Simulation summary

With HSE06, we obtain for ordered CaCuAs₀.₅Sb₀.₅ [P-6m2] (+2.4% biaxial strain in the (10-10) plane, other dimensions held) (remark: doubtful) a calculated direct gap E_g,dir of 0.331 eV.